First-principles data

Ziman's formula (on r2SCAN's electron-phonon coupling, with PBEsol's spin-orbit correction) gives tetragonal HfZrC2 (space group #123) a temperature coefficient of the phonon-limited resistivity at 300 K (r2SCAN, with any spin-orbit correction) of 0.508 % per K.